Calculations on a recoiling B atom in BN (hexagonal BN structure, bonded to 3 N, 192-atom cell at 0 K, at r2SCAN+rVV10's lattice, kicked along [-1 0.31 0.69 0.57], 47° from pointing at a bonded neighbour, on a line that passes 0.8 Å from the N atom 4.0 Å ahead, one trajectory after a recoil of 42.8 eV) with RPBE on r2SCAN geometries (remark: not checked against measurements; run without spin, though a magnetic state lies lower) yield an excess energy of the relaxed damaged cell over the undamaged cell of 17.28 eV.
Calculations on a recoiling Sb atom in diantimony tritelluride (Sb2Te3) (tetradymite structure, PKA bonded to 6 Te, 140-atom supercell at 0 K, r2SCAN+rVV10 lattice, recoil along [-0.49 -0.51 1 -0.26], 24° from the nearest bond direction, impact parameter 1.3 Å with the Te atom 2.9 Å ahead, single trajectory at 13.1 eV recoil energy) with HSE06 on r2SCAN geometries (remark: not checked against measurements) yield an excess energy of the relaxed damaged cell over the undamaged cell of 2.52 eV.
With HSE06 on r2SCAN geometries, we obtain for a recoiling N atom in Si2N2O (sinoite structure, axes c < b < a, bonded to 3 Si, 200-atom cell at 0 K, kicked about 3° off the line of one of its bonds, towards that neighbour, 3° from pointing at a bonded neighbour, 167° from the c axis, on a line that passes 0.1 Å from the Si atom 1.7 Å ahead, one trajectory after a recoil of 74 eV) (remark: not checked against measurements) an excess energy of the relaxed damaged cell over the undamaged cell of 9.37 eV.
With PBEsol on r2SCAN geometries, we obtain for a recoiling Se atom in tungsten(IV) selenide (WSe2) (2H structure, 3-fold W coordination, 150 atoms per simulation cell, 0 K, r2SCAN+rVV10 lattice, initial velocity ≈3° from [10-10] and 65° from one of the atom's outgoing bond vectors, along a line missing the W 3.9 Å ahead by 1.5 Å, single 51.4 eV recoil event) (remark: not checked against measurements) an excess energy of the relaxed damaged cell over the undamaged cell of 7.03 eV.